First-principles data

Compound; Case; Functional; Remark; Computed minimum vertical band gap [eV]
ZrS2 (zirconium(IV) sulfide); 2D slab; HSEsol; -; 2.541
Bi2S3 (bismuth trisulfide); 2D slab, two layers, parallel, S over S; HSE06+D3(BJ); -; 1.663
BiSbSeTe2; 2D slab, two layers, turned 180°, Te over Sb; DFT-HSE06; -; 0.830
InTe (indium(II) telluride); 2D slab, two layers, turned 180°, Te over Te; LDA (VWN); -; 1.151
Ge2Sb2S5; 2D slab, two layers, parallel, S over a deeper S; PBE0@PBE; -; 1.347
WTe2 (tungsten telluride); 2D slab, two layers, parallel, Te over a hollow; DFT-HSE06; -; 1.576
MoTe2 (molybdenum(IV) telluride); 2D slab; GLLB-SC; -; 1.615
SnZnTe2; sheet, two layers, parallel, Te over a hollow; PBEsol+D3(BJ); -; 0.748
InS (indium(II) sulfide); 2D slab, two layers, turned 180°, S over S; DFT-HSE06; -; 2.506
SnSSe; sheet; r2SCAN+D3(BJ); -; 1.749
CdI2 (cadmium(II) iodide); 2D slab, two layers, parallel, I over I; PBE+D3(BJ); -; 2.578
In2SeS; 2D slab, two layers, turned 180°, Se over S; HSE06@PBE; -; 2.070
PtS2 (platinum(IV) sulfide); 2D slab; DFT-HSE06; -; 2.908
InSe (indium(II) selenide); 2D slab, two layers, turned 180°, Se over a hollow; DFT-HSE06; -; 1.785
WSeTe; 2D slab, two layers, turned 180°, Te over Se; r2SCAN+rVV10; -; 0.954
BiSbSe3; 2D slab, two layers, parallel, Se over Sb; r2SCAN+rVV10; -; 0.666
WSTe; 2D slab, two layers, turned 180°, S over W; r2SCAN+D3(BJ); doubtful: the gap is so narrow that the bands may be crossed or inverted; 0.417
BiSbSe2Te; 2D slab, two layers, turned 180°, Se over Sb; revPBE+D3(BJ); -; 0.654
Bi2Se3; sheet, two layers, turned 180°, Se over Se; DFT-HSE06; -; 1.302
GaTe; sheet, two layers, parallel, Te over a hollow; PBE0@PBE; -; 2.499
indium gallium telluride (InGaTe2); 2D slab, two layers, parallel, Te over a hollow; HSEsol; -; 1.491
Al2SeS; 2D slab, two layers, turned 180°, Se over S; DFT-HSE06; -; 3.334
Bi2SeTe2; 2D slab, two layers, parallel, Te over Se; DFT (LDA); -; 0.479
MoSSe; 2D slab; GLLB-SC; -; 2.299
CdBr2 (cadmium(II) bromide); 2D slab, two layers, turned 180°, Br over a deeper Br; GLLB-SC; -; 5.210
Ga2SeS; 2D slab, two layers, parallel, S over Ga; PBE+D3(BJ); -; 1.760
CdCl2 (cadmium(II) chloride); 2D slab, two layers, parallel, Cl over Cl; PBE+D3(BJ); -; 3.802
MoSeTe; 2D slab; rev-vdW-DF2; -; 1.319
WS2 (tungsten disulphide); 2D slab, two layers, parallel, S over a hollow; r2SCAN+rVV10; -; 1.913
Bi2Se2Te; sheet, two layers, parallel, Se over Se; HSE06@PBE; -; 1.581
GaSe; sheet, two layers, turned 180°, Se over a hollow; HSE06@PBE; -; 2.210
GeSSe; sheet, two layers, turned 180°, Se over Se; HSE03; -; 1.058